First-principles data

| Formula | System | Functional | Remark | Reaction energy ΔEr for placing charges on the bare slab's two surfaces (per pair, exothermic if negative) [eV] |
|---|---|---|---|---|
| polar o-phase (Pca21) ZrO2 (001) film with 2 layers of metal ions and vacuum on both sides | polar direction [001], 1×2 periodicity, 1 O²⁻ relocated per 53 Å² cell (negative face → positive face, by as-cleaved polarity) | one-shot HSE06 on r²SCAN+rVV10 orbitals and geometries | not checked against measurements; the film left that phase as it relaxed, and what it became depends on the search; rough, as the bare film leaves this phase | -0.925 |